r²SCAN run on Rb2Li2ZrTe4 [P42/mcm] finished: formation energy = -1.22 eV atom⁻¹